Ga1 Pt1 Zr4 (P4/mcc) / OFR2 (remark: doubtful: it includes the strain energy of another functional's geometry) / enthalpy of formation -0.63 eV atom⁻¹